Crystal; System; Method; Remark; ⁶⁷Zn quadrupole coupling constant (C_Q) [MHz]; Quadrupolar asymmetry
Ga-Zn-O in the amorphous phase (Ga:Zn at. ratio 1:5); Zn atom (bonded to 4 O at 1.93 to 2.00 Å), pristine, quenched model 4; DFT-r2SCAN; "such values missed their lab check; a learned potential made the glass"; -16.1; 0.78